Calculated properties

[DFT-r2SCAN] amorphous In2O3, O atom (bonded to 3 In; 3.21 Å from the defect) at an O vacancy (charge +2; the missing O was bonded to 4 In; nearest metals In at 2.3 Å, In at 2.5 Å, In at 2.5 Å, In at 2.6 Å and In at 3.1 Å) (remark: such values missed their lab check; a learned potential made the glass): C_Q(¹⁷O) = 4.46 MHz, electric-field-gradient (EFG) asymmetry η = 0.26
[r²SCAN+rVV10] HfCl4 adsorbed on fluorinated hexagonal La2O3(0001), with 15.0 F per nm², coverage 0.83 per nm², intact (remark: one of several forms of this termination; the surface is metastable, as it has a lower form; a bond of the surface opens): Q_Bader(adsorbate), net = -0.08 e, vacuum energy level shift on adsorption = 0.30 eV
[DFT-HSE06] SiO2 on a Si(110) substrate, Si dangling bond (backed by three Si, a centre of the Pb family) near the interface, 0.9 Å into the Si from interface 1, total charge 0, reaction: Si• + NH3 → Si-NH2 + H (remark: one path at one site in one model; the released atom ends up bonded, not free; an end point may not be fully relaxed; not checked against measurements): energy of the reaction-path end point relative to the neutral dangling bond and NH3 at infinite separation = 0.63 eV
[PBEsol on r²SCAN geometries] TiSi2 (Fddd), Ni migration by the vacancy mechanism, on Si's site, paired with a vacancy of Si, axes a < b < c, rich limits set by the pure elements or spontaneous vacancies, ignoring other compounds (remark: the same calculation in r2SCAN missed its lab check; diffusion in real samples may be far faster): diffusion activation energy at the equilibrium vacancy concentration under Ti-rich conditions = 2.31 eV, diffusion activation energy at the equilibrium vacancy concentration under Si-rich conditions = 3.31 eV
[r²SCAN-D4/SMD//B3LYP-D4 with 12 explicit outer waters] reaction of aqueous Zr(OH)4(H2O)2 with C3H4O4 to form Zr(C3H2O4)(OH)2(H2O)4, ligand, in any protonation state: malonate (remark: not checked against measurements, and ωB97M-V/SMD's mean absolute error on binding constants is 1.8 log units): log10(Keq) at T = 25 °C = 8.3
[optB88-vdW//r²SCAN+rVV10] amorphous SiO2 surface bearing 4.1 OH groups per nm², tricarbonyl(trimethylenemethane)ruthenium adsorbed on a full inhibitor layer of pivalic acid (bound by tBuCOOH + OH* → C5H9O2* + H2O; 2.8 per nm²), 1.45 nm² supercell (remark: not checked against measurements; one patch of a glass that a learned potential made; the slab has a lower form): molecular ΔE_ads (negative for binding) = -0.89 eV
[PBEsol ΔSCF on HSE06 geometries] Al2O3 on GaN(0001), Ga atom (bonded to 4 N at 1.93 to 1.96 Å; 1.7 Å into the GaN from the interface at the N face (000-1) of GaN) in a stack (remark: atoms' shifts narrowly missed their lab check; one small model of the interface; the glass has partly ordered): core-level shift (CLS) of Ga 2p from its mean binding energy at interior sites of the GaN = 0.12 eV, initial-state component of the gallium 2p chemical shift from the mean peak position inside the GaN = 0.05 eV, core-hole screening contribution to the Ga 2p shift with respect to the average line in the interior of the GaN = 0.07 eV
[one-shot HSE06 on r²SCAN+rVV10 orbitals and geometries] M-phase (P21/c) ZrO2 (110) film with 8 layers of metal ions and vacuum on both sides, 39 Å² surface cell, 5 H2O added to each of the top and bottom faces (remark: the same calculation in r2SCAN+rVV10 missed its lab check): specific surface energy (mean of both faces, relative to the crystal and free H2O at 0 K) = -0.6 J/m2, binding energy per adsorbed H2O relative to the pristine film (negative for favorable binding) = -0.965 eV
[DFT-HSE06] baddeleyite-type HfO2, F–F defect pair (F_O–F_O), charge -1, spin 1/2, on the O site with 3 Hf at a mean 2.08 Å and the O site with 3 Hf at a mean 2.08 Å, about C1 symmetry, nucleus: Hf with 6 O at 2.03 to 2.39 Å and 1 F at 2.33 Å, 3.56 Å from the atom with the most spin (remark: hardly checked against measurements for such a metal; the orbital term is left out, and may be large; the isotropic part lacks core polarization): principal component of A(¹⁷⁷Hf) with the smallest absolute value = -32.6 MHz, ¹⁷⁷Hf A-tensor eigenvalue of intermediate magnitude = -33.8 MHz, principal component of A(¹⁷⁷Hf) with the largest absolute value = -37.3 MHz
[DFT-r2SCAN] a-In-Zn-O (cation ratio In:Zn = 1:5), O atom (of a hydroxyl; neighbours Zn at 2.00 Å (which has 3 O), Zn at 2.01 Å (4 O), Zn at 2.02 Å (4 O); H at 1.021 Å; 1.02 Å from the defect) at interstitial H (charge -1; as a hydroxyl; nearest metals Zn at 2.4 Å, Zn at 2.5 Å, Zn at 2.5 Å, Zn at 2.6 Å and Zn at 2.7 Å) (remark: such values missed their lab check; a learned potential made the glass; metals trap two of the electrons, and in HSE06 such forms are almost never as stable as charge +1; includes a lasting rearrangement of the glass; the sign means little, as η is near 1): C_Q(¹⁷O) = 3.30 MHz, electric-field-gradient (EFG) asymmetry η = 0.72
[r²SCAN + Landauer transport] Al at the Σ11 STGB (boundary plane (332), tilt axis [1-10]) in fcc Cu, dopant on Cu site, 0.83 dopant atoms/nm² (remark: this method missed its lab check on pure metals' clean boundaries; may not be converged): impurity-induced excess boundary resistance (resistance × area) = 0.001 fΩ m², RA product = 0.183 fΩ m², electron reflection coefficient R (mean) = 17.1 %, area-normalised Landauer conductance, G/A = 0.9302 ×10¹⁵ S/m²
[DD-RSH-CAM] wurtzite AlN, P interstitial (P_i) (remark: a lower state may be missing; this method missed its lab check): q_max (stable charge states) = 5 e
[transition-state theory on r²SCAN+rVV10] clean Ru(0001) surface, MoCl5 adsorbed on a full inhibitor layer of butanal (bound by butanal → C4H7O* + ½ H2; 3.8 per nm²), less one molecule per cell,, 1.57 nm² supercell, gas pressure 10 Pa (remark: not checked against measurements; the inhibitors move aside, over an unknown barrier; with estimated vibrations): log10 θeq of the intact molecule at 400 °C, neglecting reactions = 0.0
[scalar-relativistic r²SCAN] neutral Br atom interacting with a neutral Rh atom in vacuum, lowest electronic state found, unrestricted calculation (remark: the basis may hold a barely bound electron too tightly): net number of unpaired electrons at 0.4 Å = 2
[r²SCAN+rVV10//rev-vdW-DF2] CH2NC adsorbed on Mo(111) (remark: the same calculation in rev-vdW-DF2 missed its lab check): formation energy w.r.t. CH4(g) + NH3(g) + H2(g) = 2.19 eV
[HSE06 (partly with r²SCAN force constants) + T-matrix and Boltzmann transport] diamond-cubic Ge (#227), Zr on a lattice site (Zr_Ge), charge state 0, optimized geometry with off-center Zr, 1E20 defects/cc (remark: the same calculation in r2SCAN missed its lab check; from a small supercell, whose images affect the defect strongly): lattice thermal conductivity κL at 300 K for a boundary mean free path of 20 nm = 5.92 W/m·K, lattice thermal conductivity κL at 300 K for a boundary mean free path of 100 nm = 10.2 W/m·K, lattice thermal conductivity κL at 300 K for a boundary mean free path of 1000 nm = 16.0 W/m·K
[PBE0-D3(BJ)//ωB97X-D3(BJ)] gas-phase dissociative electron attachment e⁻ + AlH2(nPr) → AlH(nPr)⁻ + H (remark: not checked against measurements): 0 K thermochemical limit for the reaction = 2.46 eV
[B2GP-PLYP-D3(BJ)//ωB97X-D3(BJ)] the gas-phase dissociative electron attachment e⁻ + Fe(CO) → Fe⁻ + CO (remark: not checked against measurements; a ground state's spin is unsure; the neutral has a lower form): 0 K thermochemical limit for the reaction = 0.25 eV
[scalar-relativistic r²SCAN] neutral Ni atom interacting with a neutral Au atom in vacuum, minimum-energy electronic state among those found: energy gap between the two lowest electronic configurations found at 1.4 Å = 0.21 eV, energy gap between the two lowest electronic configurations found at 1.5 Å = 0.06 eV, energy gap between the two lowest electronic configurations found at 1.6 Å = 0.01 eV, energy gap between the two lowest electronic configurations found at 1.8 Å = 0.05 eV, energy gap between the two lowest electronic configurations found at 2 Å = 0.02 eV, energy gap between the two lowest electronic configurations found at 2.2 Å = 0.06 eV
[RPBE//rev-vdW-DF2] I2 Zn1 (#142) (remark: not checked against measurements): Gf at 200 °C vs. solid Zn and I2 gas at 1 bar (harmonic) = -0.373 eV atom⁻¹, Gf at 300 °C vs. solid Zn and I2 gas at 1 bar (harmonic) = -0.322 eV atom⁻¹, Gf at 400 °C vs. solid Zn and I2 gas at 1 bar (harmonic) = -0.272 eV atom⁻¹
[r²SCAN+rVV10] H-covered Si(001)-2×1, reaction SnCl4(g) + H* → SnCl3* + HCl(g) (exchange with a surface group; the two bonds swap partners) at a surface Ge atom next to Si, 2.36 nm² cell (remark: not checked against measurements): E_ads before reaction (negative = bound) = -0.37 eV, reaction energy from separated reactants to separated products = -0.49 eV, reaction energy ΔE, separated reactants → adsorbed products (before desorption) = -0.77 eV, desorption energy of the gaseous product = 0.28 eV
[DFT-r2SCAN] P-4m2 phase of Si3Ge in which boron substitutes for 12.5% of the germanium atoms (1.5×10²¹ dopants per cm³), ordered alloy, neutral dopants in a periodic supercell, undoped r2SCAN lattice parameters, without SOC (remark: not checked against measurements): Fermi level position below the VBM in a rigid-band model of the undoped host with the same number of holes = 0.430 eV, Fermi-level density of states N(EF) for the same number of holes in rigid host bands = 5.9e+21 per eV per cm³
[RPBE] fcc Ag Σ11[1-10](77-1)/(-5-57) ATGB (remark: the same calculation in r2SCAN missed its lab check; a lower structure may exist; may depend on the cell's size): specific grain boundary energy = 0.346 J/m2
[PBEsol on r²SCAN geometries] Re (#194), 1/3[1-100](0001) slip, in-plane biaxial strain of +2% (positive = tensile) (remark: not checked against measurements): unstable stacking-fault energy, relaxed only along the normal = 681 mJ/m², generalised stacking fault energy at complete slip, with relaxation restricted to the normal direction = 219 mJ/m²
[RPBE//rev-vdW-DF2] H2/Mo5Si3(110) (Si-terminated) (remark: the same calculation in rev-vdW-DF2 missed its lab check): ΔE_ads (negative for stable adsorption) = 0.01 eV
[transition-state theory on optB88-vdW//r²SCAN+rVV10] amorphous TiO2 surface bearing 4.1 OH groups per nm², reaction O-H* + Ru(PhEt)(Et-chd) → O-Ru(Et-chd)(PhEt·H)* (Ru(PhEt)(Et-chd) = (1-ethyl-1,4-cyclohexadiene)(ethylbenzene)ruthenium), 1.46 nm² supercell, gas pressure 10 Pa (remark: r2SCAN+rVV10 missed its lab check on sticking probabilities; a higher saddle may lie on the way; a lower path may exist; crowded by its periodic images; one patch of a glass that a learned potential made; the product can fall back, so it assumes a further step that takes 1 s; the saddle covers only part of the step; with estimated vibrations): log10(r_net / s⁻¹) per site at 150 °C, competing reactions neglected = -4.3, log10(r_net / s⁻¹) per site at 250 °C, competing reactions neglected = -4.0, log10(r_net / s⁻¹) per site at 350 °C, competing reactions neglected = -5.6, log10(r_net / s⁻¹) per site at 450 °C, competing reactions neglected = -7.0
[rev-vdW-DF2] CHCN/W(110) (remark: this method missed its lab check): formation energy w.r.t. CH4(g) + NH3(g) + H2(g) = 1.43 eV
[scalar-relativistic MP2] neutral Ar atom interacting with a neutral Tl atom in vacuum, state: lowest found, energy reference: free atoms (remark: not checked against measurements; lacks spin-orbit coupling, which matters here): interaction energy at a separation of 1 Å = 172.7 eV, interaction energy at a separation of 1.1 Å = 115.8 eV, interaction energy at a separation of 1.2 Å = 79.11 eV, interaction energy at a separation of 1.3 Å = 54.62 eV, interaction energy at a separation of 1.4 Å = 37.98 eV, interaction energy at a separation of 1.5 Å = 26.55 eV
[scalar-relativistic r²SCAN] neutral In atom interacting with a neutral W atom in vacuum, minimum-energy electronic state among those found: energy gap between the two lowest electronic configurations found at 1.8 Å = 0.21 eV, energy gap between the two lowest electronic configurations found at 2 Å = 0.49 eV, energy gap between the two lowest electronic configurations found at 2.2 Å = 0.23 eV, energy gap between the two lowest electronic configurations found at 2.4 Å = 0.19 eV, energy gap between the two lowest electronic configurations found at 2.6 Å = 0.47 eV
[HSE06+D3(BJ)//r²SCAN+rVV10] a 6-atom Co cluster on bare β-Si3N4(0001), unreacted with the surface (remark: the same calculation in r2SCAN+rVV10 missed its lab check; an atom lies within the surface; the program warned about an electronic state; the surface is metastable, as it has a lower form): energy of the heaped or upright form less the flat-lying form = 1.28 eV
[transition-state theory on RPBE with r²SCAN+rVV10's prefactor] single Ir adatom at a B-type step on Ir(111) with Ti in every other edge site (remark: the same calculation in r2SCAN+rVV10 missed its lab check on barriers; the adatom is metastable, as it's lower once it enters or rearranges the surface; the added element's arrangement is assumed): edge-diffusion jump rate per path along the base of the step at 25 °C = 0.041 s⁻¹, edge-diffusion jump rate per path along the base of the step at 100 °C = 21 s⁻¹, edge-diffusion jump rate per path along the base of the step at 250 °C = 25000 s⁻¹, edge-diffusion jump rate per path along the base of the step at 400 °C = 1.3e+06 s⁻¹
[B2GP-PLYP-D3(BJ)//ωB97X-D3(BJ)] gaseous AgBr, name: silver monobromide (remark: not checked against measurements): E(neutral) − E(anion) with both at the neutral equilibrium geometry = 1.44 eV, AEA = 1.54 eV, anion vertical detachment energy = 1.65 eV